First-principles data

Crystal  Symmetry  Case  Functional  Result
CdHg2Zn2Te5  Imm2  -  PET-OMAD-S (machine-learned potential)  lowest optical phonon at the zone centre (negative if imaginary) 16.44 cm⁻¹; mean lattice thermal conductivity at 300 K 1.042 W/(m K); mean lattice thermal conductivity at 300 K with a single isotope of each element 1.054 W/(m K)
Ti4AuAg  Cmmm  -  DFT (r2SCAN)  lowest optical phonon at the zone centre (negative if imaginary) 56.24 cm⁻¹
Fe3Ni2  C2/m, no. 12  -  DFT (PBEsol)  lowest optical phonon at the zone centre (negative if imaginary) 50.66 cm⁻¹
TiMo2AlC2  P63/mmc  -  PET-OMAD-S (machine-learned potential)  lowest optical phonon at the zone centre (negative if imaginary) 67.28 cm⁻¹
GeBi2Te4  R-3m, no. 166  -  DFT (LDA)  lowest optical phonon at the zone centre (negative if imaginary) 33.60 cm⁻¹
InPd  P63/mmc, no. 194  using the InCu cell parameters  HSE03  lowest optical phonon at the zone centre (negative if imaginary) 83.47 cm⁻¹
BaAg2GaS4  I-42m, no. 121  -  MACE-MPA-0 (machine-learned potential)  lowest optical phonon at the zone centre (negative if imaginary) 19.76 cm⁻¹
ScAlN2  R-3m, no. 166  at 2.5 GPa  PET-OMAD-S (machine-learned potential)  lowest optical phonon at the zone centre (negative if imaginary) 218.3 cm⁻¹; mean lattice thermal conductivity at 300 K 26.27 W/(m K); lattice thermal conductivity across the c axis at 300 K 26.87 W/(m K); lattice thermal conductivity along the c axis at 300 K 25.06 W/(m K); mean lattice thermal conductivity at 300 K with a single isotope of each element 26.27 W/(m K)
Ti2NiAg  P4mm, no. 99  -  hybrid DFT (HSE06)  lowest optical phonon at the zone centre (negative if imaginary) 136.2 cm⁻¹
In3AlAs2Sb2  Pmm2  -  PET-OMAD-S (machine-learned potential)  lowest optical phonon at the zone centre (negative if imaginary) 37.65 cm⁻¹
ReVB2  Amm2, no. 38  -  DFT (r2SCAN)  lowest optical phonon at the zone centre (negative if imaginary) 227.7 cm⁻¹
SrNi2Si2N  I4/mmm, no. 139  uniaxial strain ∥ [100]: +2%  hybrid DFT (HSE06)  lowest optical phonon at the zone centre (negative if imaginary) 137.5 cm⁻¹